- orthorhombic Y4CoCu3 [#25], manganese on the cobalt site, 1-in-4 replacement: DFT-PBEsol ΔE_sub 1.1 eV
- TiWSi4 [C2/m]: WC D(E) averaged from about 0.4 eV below to about 0.4 eV above EF 0.436 states/eV per atom
- rhombohedral InAlO3 [#146], neutral hydrogen interstitial, vs. pure elements, 40 atoms/cell: DFT-r2SCAN formation energy 1.5 eV
- Rb5Cl4I [I4/mmm], (110) surface, 10.1 Å film: r2SCAN+rVV10 theoretical smallest direct gap 4.681 eV
- Li2SnI4 [C2/m]: HSEsol theoretical band gap Eg 2.4 eV
- orthorhombic V5InB2 [#71]: MACE-MPA-0 (machine-learned potential) ω_max(Γ) of the simulation cell 451.4 cm⁻¹
- cubic Ra2ZrSnO6 [#225], potassium on the radium site, 1-in-8 replacement: DFT-HSE06 (remark: doubtful) net magnetic moment of the simulation cell (spin only) 1 Bohr magnetons
- orthorhombic Nb8As3P5 [#35], neutral phosphorus-on-arsenic antisite defect (site 1 of 2), vs. pure elements, 32 atoms/cell: DFT-HSE06 (remark: doubtful: it includes the strain energy of another functional's geometry) formation energy -0.6 eV